DFT results

WC gives Ta2SiGe3 in Amm2 a calculated band gap of 0.00 eV. Measurements on TaGe1.5Si0.5 (alloy) find a band gap of 0 eV (metallic, no gap). r2SCAN gives SiGe3C in Imm2 a volume of 17.5 Å³/atom.